Simulation summary

At the r²SCAN level, one additional Ni atom in normal-density a-SiO2 (bond-switching model) (in the +2 charge state, mean over the most stable site of each cell) (remark: the glass is a bond-switching model) shows an electrons lost by Ni according to Bader charge analysis of 1.35 e and a total magnetization of 2 μB.

At the r²SCAN level, a single interstitial Ni atom in a-Y2Si2O7 (net charge 0, mean of the cells) (remark: a learned potential made the glass) shows an atoms-in-molecules charge of Ni at the migration TS of 0.18 e, a total spin magnetic moment at the top of the migration barrier of 0.0 μB, a d_min(Ni–X), X = any atom, migration saddle point of 1.89 Å and an E_strain(TS) of the amorphous host, migration of 0.55 eV.